Q: What does GGA-PBEsol give for a (1 1 0)-oriented surface of Y-In-Bi compound YInBi₂ (space group P4/mmm) (film thickness 8.8 Å)?
A: The calculated energy band gap is 0.0 eV.

Task: estimate the HISS result for Fe1 Ge1 Sc2 Si1 (space group Imm2).
Answer: calculated energy band gap 0.0 eV

Task: estimate the GGA-PBEsol result for a (1 0 0)-oriented surface of AlHfNbO₆ (aluminum hafnium niobium oxide) (space group P4₂nm) (film thickness 4.7 Å).
Answer: calculated energy band gap 3.3 eV

Q: What does HSE12s give for the (100) surface of Sc2CuGa2 (space group P4/mbm) (6.4 Å film)?
A: The calculated energy band gap is 0.0 eV.

Q: What does GGA-PBEsol give for the (10-11) surface of HgAs2 (space group P-3m1) (11.1 Å film)?
A: The calculated energy band gap is 0.0 eV.

Q: What does mBJ give for Ag2 Ba1 Ca1 F2 S2 (space group P4mm)?
A: The calculated energy band gap is 2.5 eV.

Q: What does GGA-PBEsol give for a (010) film of Mg2CuNiGe2 (about 12 Å thick ({001} on the underlying tetragonal axes), with In for the outermost Mg)?
A: The calculated energy band gap is 0.0 eV.

Task: estimate the r²SCAN result for the (001) surface of ThPo2Br2 (space group C2/m) (13.5 Å film).
Answer: calculated energy band gap 0.0 eV

Q: What does PBEsol+DMFT give for the Dy-Ni-In compound DyNiIn₂ (space group Cmcm) (remark: 4f levels left out)?
A: The calculated energy band gap is 0.0 eV.

Task: estimate the r²SCAN result for Ti4Rh5Al (space group P4/mmm).
Answer: calculated energy band gap 0.0 eV

Task: estimate the optB88-vdW result for RbBe₄As₃ (rubidium beryllium arsenide) (space group C2/m).
Answer: calculated energy band gap 0.5 eV

Q: What does GGA-PBEsol give for a (1 0 0)-oriented surface of Al2 Ga3 P3 Sb2 (space group Imm2) (film thickness 4.0 Å)?
A: The calculated energy band gap is 1.5 eV.

Q: What does BLYP give for BaPb2Te3 (space group C2/m)?
A: The calculated energy band gap is 1.4 eV.

Task: estimate the HISS result for a (1 0 1)-oriented surface of YScAs (yttrium scandium arsenide) (space group P4/nmm) (film thickness 10.8 Å).
Answer: calculated energy band gap 0.0 eV

Task: estimate the GGA-PBEsol result for the (010) surface of Ti6RuCu5 (space group Cmm2) (13.1 Å film).
Answer: calculated energy band gap 0.0 eV

Q: What does HSE06 give for C1 Hf3 N4 Zr2 (space group I4/mmm)?
A: The calculated energy band gap is 0.0 eV.

Q: What does HISS+SOC give for a (1 1 0)-oriented surface of Mg-Y-Hg-Tl compound MgYHgTl (space group F4̄3m) (film thickness 15.3 Å)?
A: The calculated energy band gap is 0.0 eV.

Q: What does HISS+SOC give for In5P3Sb2 (space group C2)?
A: The calculated energy band gap is 1.0 eV.

Task: estimate the HSE06 result for the V-Cu-Pt-Pd compound V₂CuPtPd₁₂ (space group I4/mmm).
Answer: calculated energy band gap 0.0 eV

Q: What does r²SCAN give for the Hf-Fe-Pt compound Hf₄FePt (space group P4/mcc)?
A: The calculated energy band gap is 0.0 eV.

Task: estimate the HSE06 result for VCu2 (space group I4/mmm).
Answer: calculated energy band gap 0.0 eV

Task: estimate the HSE06 result for PtAg3 (space group Pm-3m).
Answer: calculated energy band gap 0.0 eV

Q: What does HISS give for the (100) surface of NbNiAs (space group Pnma) (12.5 Å film)?
A: The calculated energy band gap is 0.0 eV.

Q: What does GGA-PBEsol give for the (110) surface of V2CoPd (space group P4/mmm) (3.7 Å film)?
A: The calculated energy band gap is 0.0 eV.